Calculated properties

Q: What does PBEsol+D3 give for Mg2CdZn3O6 (P3m1) ((11-20) biaxial strain, ε∥ = +2%, ε⊥ = 0)?
A: The orientationally averaged effective hole mass (harmonic average) is 1.115 m_0, the strain energy Es is 9.319 meV per atom and the average in-plane stress (σxx + σyy)/2 (tensile > 0) is 7.094 GPa.

Task: estimate the WC result for hexagonal La2O3 (ε_biax = +0.75% in the (10-10) plane) (remark: doubtful).
Answer: orientationally averaged effective hole mass (harmonic average) 1.509 m_0

Task: estimate the DFT (r2SCAN) result for PbZnSTe (R3m) (remark: doubtful).
Answer: orientationally averaged effective hole mass (harmonic average) 0.372 m_0

Q: What does DFT (PBEsol) give for GeSi4C5 (I-4)?
A: The orientationally averaged effective hole mass (harmonic average) is 0.467 m_0.